Within r2SCAN+rVV10, dicesium trisulfide (Cs₂S₃) (Cmc2₁) is found to have a shear modulus of elasticity of 7 GPa and a Young's modulus (Y) of 19 GPa.